Y2CuS (Cmcm)
functional: r²SCAN
E_f: -1.3 eV/atom

β-lithium orthotantalate (C2/c, No. 15)
functional: HSE06
E_f: -2.6 eV/atom